Within r²SCAN+SOC, cubic CsRbSnBr6 (No. 216) (remark: doubtful: it includes the strain energy of another functional's geometry) is found to have an enthalpy of mixing ΔH_mix from the Fm-3m end members Rb2SnBr6 and Cs2SnBr6 of 1.414 meV/atom.